DFT results

## (100)-oriented GaSeZr surface (space group P4/nmm), 3.7 Å film
v2-sregTM results
calculated band gap: 0.0 eV

## NbMo2SSe5 (space group Cm), sheet, 2 layers
HSE06+D3(BJ) results
calculated band gap: 0.0 eV

## ZrSnTe4 (space group Cmc21), sheet, 1 layer
HSE12 results
calculated band gap: 1.4 eV

## AlIn4P3Sb2 (space group I-4m2)
PBEsol results
calculated band gap: 0.2 eV

## Ta7Cr6 (space group R-3m)
HSE06 results
calculated band gap: 0.0 eV

## (10-10)-oriented Ge2Pd6S surface (space group P-62m), 12.0 Å film
HSE12s results
calculated band gap: 0.0 eV

## InN2Sc (space group P3m1)
r2SCAN+D3(BJ)-ATM results
calculated band gap: 1.5 eV

## MoNb2TaW2, film with its surfaces parallel to the (100) planes, about 10 Å thick (on the ordered crystal's own axes), with Ti for the outermost Mo
HSE06 results
calculated band gap: 0.0 eV

## ClTaTe4 (space group C2/c)
HSE06+D3(BJ) results
calculated band gap: 0.6 eV

## La3Zn2Ga (space group Cmmm), (100) surface, 10.5 Å film
HSE06 results
calculated band gap: 0.0 eV

## (10-11)-oriented Co7Pt6 surface (space group R-3m), 4.0 Å film
PBEsol results
calculated band gap: 0.0 eV

## AgHgSI (space group Pmma)
GW (G0W0@r2SCAN) results
calculated band gap: 2.4 eV